Calculated properties

ordered ZrTe0.75S0.25Se, 2D form by PBE (remark: doubtful: the cell and its end members may not have kept one structure) => mixing energy relative to isostructural ZrSSe and ZrTeSe sheets 3.458 meV per atom